First-principles data

When NbOCl3 in #113 is calculated with DFT (r2SCAN), the magnetization M is 0.00 Bohr magnetons per atom.
We ran r2SCAN, for one domain at 0 K on InAlN2 in #33 and found that its abs(d33) is 5.4 pC/N.